Simulation summary

1. K2RaMnV2O8 [P-3m1]: r²SCAN+U shifted to the HSE06 gap refractive index n (λ → ∞) 1.94, high-frequency relative permittivity 3.75, n at 589 nm 1.99, zero-frequency electronic birefringence Δn(0) 0.028, birefringence value (Δn) at λ = 589 nm 0.025, Abbe number 26
2. AgCd3Zr3F20 [P63/m]: r²SCAN shifted to the HSE06 gap refractive index n (λ → ∞) 1.63, high-frequency relative permittivity 2.66, n at 589 nm 1.76, zero-frequency electronic birefringence Δn(0) 0.327, birefringence value (Δn) at λ = 589 nm 0.612, direct absorption onset at α = 1 μm⁻¹ 2.85 eV
3. Sr3AlAs3 [Cmce]: r²SCAN+rVV10 shifted to the HSE06 gap refractive index n (λ → ∞) 2.80, high-frequency relative permittivity 7.84, n at 589 nm 3.35, zero-frequency electronic birefringence Δn(0) 0.086, birefringence value (Δn) at λ = 589 nm 0.316, direct absorption onset at α = 1 μm⁻¹ 1.89 eV
4. Ga3ZrCl7 [Cm]: r²SCAN+rVV10 shifted to the HSE06 gap refractive index n (λ → ∞) 2.10, high-frequency relative permittivity 4.41, n at 589 nm 2.22, zero-frequency electronic birefringence Δn(0) 0.089, birefringence value (Δn) at λ = 589 nm 0.129, Abbe number 11